When the second transition state in the aqueous cleavage of the Si-Cl bond of SiCl2(OH)-Cl by HF2⁻ (3 further explicit waters, etchant at 1 mol/L, associative path; at this point: Si-Cl breaks) is calculated with B3LYP-D4/C-PCM, the length of the Si–Cl bond to the leaving group is 2.645 Å and the imaginary-mode frequency νi (magnitude) is 108 cm^-1.

When a single gas-phase pair of neutral Sc and Se atoms (lowest electronic state found, relative to the separate atoms) is calculated with scalar-relativistic ωB97M-V (remark: not checked against measurements), the E_int at R = 1.2 Å is 49.85 eV, the E_int at R = 1.3 Å is 32.83 eV, the E_int at R = 1.4 Å is 21.16 eV, the E_int at R = 1.5 Å is 12.82 eV, the E_int at R = 1.6 Å is 6.908 eV and the E_int at R = 1.8 Å is 0.028 eV.

We ran r²SCAN+rVV10 on r²SCAN geometries on an extra Mo atom in hydrogenated amorphous carbon (a-C:H) with 36% H (charge +1, Fermi level at mid-gap, mean over cells' lowest sites) (remark: not checked against measurements; the glass is a bond-switching model) and found that its formation energy in the Mo-rich limit (bulk Mo reference) is 3.26 eV and its dissolution energy with respect to a free Mo atom is -2.73 eV.

When H₂Se/Si(100)-(2×1) with OH and H on opposite ends of each dimer and every OH on the same side of the row (coverage 0.85 per nm², intact) is calculated with r²SCAN+rVV10, the surface deformation energy is 0.06 eV, the adsorbate strain energy (distortion/interaction analysis) is 0.00 eV, the interaction energy (E_int) of the distorted fragments, adsorbate and surface is -0.45 eV, the nonlocal dispersion contribution to the adsorption energy is -0.12 eV, the change in vibrational zero-point energy (ZPE) due to adsorption is 0.05 eV and the maximum harmonic frequency of the adsorbate is 2418 cm^-1.

We ran DFT (PBEsol) on N/F co-substituted anatase TiO₂ with 1 N and 1 F on the O sublattice per 8 f.u. (lowest arrangement found, stress-free, space group Cmm2, the ideal anatase cell's axes a ≤ b) (remark: not checked against measurements; includes local shifts around the defects) and found that its mean polar off-centring of titanium along the a axis is 0.000 Å, its mean polar off-centring of titanium along the b axis is 0.000 Å, its polar displacement parallel to c averaged over titanium sites is 0.023 Å and its ionic polarisation using formal charges is 3.9 μC cm⁻².

We ran r²SCAN+rVV10//rev-vdW-DF2 on an EtCp adlayer on Al/Ir-terminated IrAl(110) (1.02 nm² cell) (remark: not checked against measurements; a forced packing, past saturation) and found that its mean formation energy per adsorbate at 4.9 per nm², against CH₄(g) and H₂(g) is 7.77 eV.

We ran r²SCAN+rVV10 on the band of the Si-O stretch of OH bonded to Si (mixed with the motion of the slab's own bonds; the 3rd highest in wavenumber of 3 such; 2 modes per cell) at the reacting site after the step O-SiHCl2* + H2O → O-SiHCl(OH)* + HCl (earlier: SiHCl3 binds at O-H and loses Cl as HCl) on amorphous SiO2 with 4.1 OH per nm² (1.5 nm² cell) (remark: one small patch, and a learned potential made the glass; the product may have lower forms) and found that its mean length of the bonds involved in the stretch is 1.620 Å, its Cartesian harmonic force constant k coupling the two atoms along their bond is 27.4 eV/Å² and its assigned motion's contribution to the vibrational band is 52 %.

When (ethylcyclopentadienyl)(pyrrolyl)ruthenium adsorbed on a full inhibitor layer of acetic acid (bound by AcOH + NH2* → C2H3O2* + NH3; 4.3 per nm²) on amorphous Si₃N₄ surface with 4.3 NH₂ nm⁻² and 4.3 NH nm⁻² (1.16 nm² cell) is calculated with transition-state theory on rev-vdW-DF2//r²SCAN+rVV10 (remark: not checked against measurements; one patch of a glass that a learned potential made; the slab has a lower form; with estimated vibrations), the molecular desorption activation energy from the local Arrhenius slope at 250 °C is 0.64 eV, the log10 k_des (k_des in s⁻¹) for desorption of the intact molecule at 150 °C is 10.3, the log10 k_des (k_des in s⁻¹) for desorption of the intact molecule at 250 °C is 11.8 and the log10 k_des (k_des in s⁻¹) for desorption of the intact molecule at 350 °C is 12.8.

When the gas-phase dissociative ionization e⁻ + InH(NEt2) → InH + NEt2⁺ (rearranged) + 2 e⁻ is calculated with r²SCAN-D4//ωB97X-D3(BJ) (remark: not checked against measurements), the 0 K thermochemical threshold energy is 6.34 eV.

When the gas-phase reaction SnH3(OtBu) → SnH3 + OtBu is calculated with r²SCAN-D4//PBE0-D3(BJ) (remark: not checked against measurements), the bond dissociation enthalpy (BDE) at 298 K is 303.3 kJ mol⁻¹.

We ran hybrid DFT (HSE06) on the vacancy–F complex (V_Al–F_O) in theta-Al₂O₃ (in its lowest form at each charge) (remark: the supercell may bias an open shell's anisotropy; not checked against measurements) and found that its formation energy relative to the unstrained crystal at -1.5% hydrostatic volume strain, defect charge 0 is -30 meV, its formation energy relative to the unstrained crystal at +1.5% hydrostatic volume strain, defect charge 0 is 16 meV, its formation energy at -2% (001) biaxial strain relative to the unstrained crystal, q = 0 is -228 meV, its formation energy at +2% (001) biaxial strain relative to the unstrained crystal, q = 0 is 196 meV, its strain-induced shift in formation energy for charge state q = 0, uniaxial stress along [100], ε = -1% is 33 meV and its strain-induced shift in formation energy for charge state q = 0, uniaxial stress along [100], ε = +1% is -28 meV.

When an interstitial O2 molecule in amorphous In-Ga-Zn oxide (In:Ga:Zn = 4:1:1) is calculated with DFT (r2SCAN) (remark: a learned potential made the glass; not checked against measurements, and a related check on crystals missed), the SD of ε(0/-2) over sites next to voids is 0.19 eV, the SD of ε(0/-1) over sites next to voids is 0.13 eV and the SD of ε(-1/-2) over sites next to voids is 0.36 eV.

We ran LAK on HgTl intermetallic in Pm3̄m (r2SCAN structure) and found that its resistivity–mean free path product, constant-λ approximation is 9.09 ×10⁻¹⁶ Ω m².

When the hcp Ru(0001) / 4 atomic planes of CsCl-type NiAl(110) / hcp Ru(0001) junction (listed from the bottom up, matched at 13:7:13 surface cells, strained by up to 1.5%, close-packed rows parallel) is calculated with DFT (PBEsol) (remark: the same calculation in r2SCAN missed its lab check; an idealized interface), the work of adhesion between the NiAl and the upper Ru is 4.33 J/m².

When a C atom (in C5O5W; bonded to O and W; one of 3 alike) of reacted W(CO)6 (split into C5O5W (on Ru) and CO (on Ru)) on Ru(0001), with a quarter layer of O in hcp hollows (2×2) (coverage 0.99 per nm²) is calculated with PBEsol ΔSCF on r²SCAN+rVV10 geometries (remark: its lab check passed, but had no case like this; other products may be lower), the carbon 1s electron binding energy below the Fermi level after calibration against a single experimental peak is 285.79 eV.

When SiClOC(CH₃)(CHC(CH₃)(O))* on mixed Co/Si-terminated CoSi₂(110) is calculated with optB88-vdW//rev-vdW-DF2 (remark: the same calculation in rev-vdW-DF2 missed its lab check), the formation energy with gas-phase CH₄, H₂O, SiH₄, HCl and H₂ molecules as reference is 1.85 eV.